Calculated properties

Within PBEsol, Mn substituting for In (MnIn) in Cu3Au-type InNi₃ (1 in 8) (remark: doubtful: the average over energy may be far from the value at the Fermi level itself, and can even change the other way) is found to have a degree of spin polarisation around EF of -15.86 %.

orthorhombic Ti₂OF₅ [Imm2] was studied in HSE06 (remark: doubtful: the cell's symmetry or starting geometry may have kept it from a lower structure), where its degree of spin polarisation around EF equals 99.99 %.

Within PBEsol, Re substituting for Mn (ReMn) in cubic Sc-Hf-Mn compound ScHfMn₄ [F4̄3m] (1 in 16) (remark: doubtful: the average over energy may be far from the value at the Fermi level itself, and can even change the other way) is found to have a degree of spin polarisation around EF of 22.97 %.

Within HSE06, tetragonal Zr-V-Ag-Ga compound ZrVAg₂Ga₄ [P4mm] is found to have a degree of spin polarisation around EF of -4.64 % and a maximum atom-resolved spin moment of 2.499 μB.

A (100)-oriented film of RbCuF₃ (rubidium copper trifluoride) (about 12 Å thick, with H for the outermost F) was studied in r2SCAN (remark: doubtful), where its degree of spin polarisation around EF equals -20.82 %.

Within r2SCAN, the (100) surface of MnAuZn2 [I-4m2] (4.0 Å film) (remark: doubtful) is found to have a degree of spin polarisation around EF of -22.79 %.

A (110)-oriented surface of tetragonal Mn-Cu-Al compound MnCu₃Al₄ [P4/mmm] (10.3 Å film) was studied in HSE06, where its degree of spin polarisation around EF equals -15.98 % and its maximum atom-resolved spin moment equals 4.113 μB.

A (110) film of MnAu8Cu2 (about 8 Å thick (on the ordered crystal's own axes), with Ag for the outermost Au) was studied in WC (remark: doubtful), where its degree of spin polarisation around EF equals -10.20 %.

A (001)-oriented surface of orthorhombic Fe-Co-Ni compound FeCoNi [Pnma] (14.9 Å film) was studied in r2SCAN (remark: doubtful: the cells may differ in a second way, such as a distortion that only some of them made, so their differences needn't come from the stated change), where its degree of spin polarisation around EF equals -58.31 % and its maximum atom-resolved spin moment equals 3.203 μB.

The (101) surface of ScTi2Co3 [P4/mmm] (11.3 Å film) was studied in vdW-DF2 (remark: doubtful: the cells may be in different spin or electronic states, so their differences needn't come from the stated change), where its degree of spin polarisation around EF equals -3.11 %.

Zn substituting for Ga (site 1 of 2) in MnRu4FeGa2 [P4/mmm] (1 in 8) was studied in PBEsol (remark: doubtful: the average over energy may be far from the value at the Fermi level itself, and can even change the other way), where its degree of spin polarisation around EF equals 41.45 %.

An ultrathin sheet of hexagonal iron gallium sulfide (Fe₂Ga₂S₅) [P6₃/mmc] (2 layers) was studied in r²SCAN+rVV10 (remark: not the ground state), where its degree of spin polarisation around EF equals -99.61 % and its maximum atom-resolved spin moment equals 3.580 μB.

Ce substituting for Gd in Gd2BiO2 [I4/mmm] (10% Ce) was studied in PBEsol (remark: doubtful), where its degree of spin polarisation around EF equals -4.46 %.

A (100)-oriented surface of tetragonal Gd-Au-Sn compound Gd₂Au₂Sn [P4/mbm] (3.9 Å film) was studied in MS0, where its degree of spin polarisation around EF equals 21.57 % and its maximum atom-resolved spin moment equals 6.987 μB.

A (100)-oriented surface of tetragonal Fe₂YBSi [I4mm] (5.6 Å film) was studied in HSE06 (remark: doubtful), where its degree of spin polarisation around EF equals 11.90 %.

Within PBEsol, rhombohedral Gd-In compound GdIn [R3̄m] is found to have a degree of spin polarisation around EF of -62.94 % and a maximum atom-resolved spin moment of 7.040 μB.

A (010)-oriented surface of orthorhombic Mn-Pt-Zn compound MnPt₂Zn₈ [Immm] (10.5 Å film) was studied in HISS (remark: not the ground state; doubtful), where its degree of spin polarisation around EF equals 4.95 %.

Co substituting for Cu (CoCu) in hexagonal Au-Cu compound AuCu₃ [P6₃/mmc] (1 in 18) was studied in BEEF-vdW, where its degree of spin polarisation around EF equals -24.36 % and its maximum atom-resolved spin moment equals 1.452 μB.

Within r²SCAN+rVV10, a neutral Co self-interstitial (Coᵢ) in tetragonal Yb-Co-In compound YbCoIn₅ [P4/mmm] (28-atom cell) is found to have a degree of spin polarisation around EF of -3.56 % and a maximum atom-resolved spin moment of 1.662 μB.

Within PBEsol, the (100) surface of Gd2Pd2In [P4/mbm] (3.8 Å film) is found to have a degree of spin polarisation around EF of -61.40 % and a maximum atom-resolved spin moment of 6.900 μB.

Heusler Co₂MnSi was studied in WC (remark: doubtful: the average over energy may be far from the value at the Fermi level itself, and can even change the other way), where its degree of spin polarisation around EF equals 71.30 %.

A (100)-oriented surface of tetragonal vanadium ruthenium germanide (VRu₄Ge₃) [I4/mmm] (6.3 Å film) was studied in HSE06 (remark: doubtful), where its degree of spin polarisation around EF equals 30.92 %.

Within PBEsol, a (010)-oriented surface of orthorhombic Pd-Ni-Zn compound Pd₃NiZn₂ [Cmmm] (19.0 Å film) (remark: doubtful) is found to have a degree of spin polarisation around EF of -39.04 %.

In substituting for Al (InAl) in tetragonal Fe-Ga-Al compound FeGa₄Al [I4/mcm] (1 in 4) was studied in HSE06 (remark: doubtful), where its degree of spin polarisation around EF equals -22.95 %, its total spin moment per cell equals 8.494 μB and its maximum atom-resolved spin moment equals 2.598 μB.